Calculated properties

When Ir(EtCp) adsorbed on Ir(211) is calculated with rev-vdW-DF2, the shortest bond from adsorbate Ir to surface Ir is 2.54 Å, the shortest bond from adsorbate C to surface Ir is 2.19 Å, the longest C-C bond length within the adsorbate is 1.53 Å and the Ir-C bond length within the adsorbate is 2.09 Å.
We ran ωB97M-V//ωB97X-D3(BJ) on the gas-phase reaction SiHFBrI⁻ → SiHFBr⁻ + I (remark: not checked against measurements) and found that its dissociation energy at 0 K is 1.82 eV.
We ran ωB97M-V//ωB97X-D3(BJ) on gaseous AlH(OMe) (name: hydrido(methoxo)aluminium) and found that its change in the cation's energy on relaxing from the neutral's geometry is -0.94 eV and its change in the anion's energy on relaxing from the neutral's geometry is -0.36 eV.
We ran HSE on the (V_O + V_Zr) complex in monoclinic zirconium(IV) oxide (charge -1, spin 1/2, on the O site with 3 Zr at a mean 2.09 Å, about C1 symmetry, nucleus: O with 2 Zr at 2.15 to 2.22 Å, with the most spin) (remark: this charge is never the stable one) and found that its principal ¹⁷O hyperfine value (smallest in size) is 86.3 MHz, its principal ¹⁷O hyperfine value (middle in size) is 87.5 MHz, its principal ¹⁷O hyperfine value (largest in size) is -302 MHz and its core-polarization part of the isotropic ¹⁷O hyperfine coupling is 111 MHz.
When the gas-phase dissociative electron attachment e⁻ + Mo(EtCp)2H2 → Mo(EtCp)2H + H⁻ is calculated with ωB97M-V//ωB97X-D3(BJ) (remark: not checked against measurements), the thermochemical threshold energy at 0 K is 2.00 eV.
We ran r²SCAN-D4//ωB97X-D3(BJ) on gaseous WCl5(OH) (name: pentachloro(hydroxo)tungsten) (remark: not checked against measurements; an electronic state is unsure) and found that its vertical ionization energy is 10.31 eV.
We ran optB88-vdW//rev-vdW-DF2 on the decomposition of adsorbed CH₃ to adsorbed CH₂ and adsorbed H on silicon-terminated TiSi(210) (indexed with b < c < a) (remark: not checked against measurements) and found that its reaction energy (each species adsorbed separately) is 0.01 eV.
When an ordered alloy with Bi substituting for 1 of 16 Si atoms in elemental silicon (Si) in Fd3̄m, #227 (charge-neutral Si₁₅Bi cell with F4̄3m symmetry, under [111] uniaxial tensile stress, remaining stresses zero) is calculated with r²SCAN, the true tensile stress (at 15% tensile strain) is 15.7 GPa, the true tensile stress (at 16% tensile strain) is 15.7 GPa, the true tensile stress (at 17.5% tensile strain) is 15.7 GPa and the true tensile stress (at 20% tensile strain) is 14.9 GPa.
When an O atom (bonded to 1 In, 1 Ga and 2 Zn; 3.08 Å from the defect) at interstitial H (charge +1; as a hydroxyl; nearest metals Ga at 2.5 Å, Zn at 2.7 Å, In at 2.9 Å, Ga at 3.0 Å and In at 3.0 Å) in low-density a-InGaZnO₄ (ρ = 5.24 g/cm³) is calculated with HSE06 on r²SCAN geometries (remark: such values missed their lab check; a learned potential made the glass; the sign means little, as η is near 1), the quadrupole coupling C_Q of ¹⁷O is -1.82 MHz.
We ran r²SCAN on V_Si in alpha-quartz silicon(IV) oxide in P3₂21, #154 (spin state with total moment 1 μB for defect charge -1 and 0 μB for defect charge -2, metastable form of the defect at charge -2) (remark: one charge is never the lowest (negative U); such values missed their lab check) and found that its emission width at 0 K (electron capture at charge -1) is 0.59 eV and its emission width at 0 K (hole capture at charge -2) is 0.54 eV.
We ran r²SCAN+rVV10 on coherently strained Os on Ag(110) (3 ML) (remark: two layers have merged into one denser, buckled layer) and found that its work function is 4.97 eV, its shortest distance from the first layer to substrate Ag is 2.80 Å, its Bader charge per atom of the first layer is 0.00 e, its magnitude of the top layer's Hirshfeld spin moment per atom is 0.00 μB and its top layer's d-band centre relative to the Fermi level is -1.72 eV.
We ran r²SCAN+rVV10 on one HF molecule in a-SiCN:H (39 at.% H, Si₃₆N₂₂C₂₈H₅₄) (site of lowest insertion energy in one supercell, nearest atom of the unperturbed glass 1.76 Å from its center, tightest contact H–N 1.41 Å, thermal motion neglected) (remark: the glass is a bond-switching model; for the intact gas, which may also react with the glass) and found that its Bader charge of the molecule is -0.14 e, its bond length in the molecule is 1.064 Å, its largest displacement of an atom of the glass is 0.99 Å and its strain energy of the glass is 0.32 eV.